| formula | space group | theory | remark | net magnetization [μ_B/atom] |
|---|---|---|---|---|
| CsOs2P2 | I4/mmm | PBE | - | 0.00 |
| Li11Rh7Pd4Ga22 | C2/m | r2SCAN | - | 0.00 |
| Sr2Sb | I4/mmm | r2SCAN | - | 0.00 |
| Ho5Ir3 | P6_3/mcm | r2SCAN | 4f moments left out | 0.00 |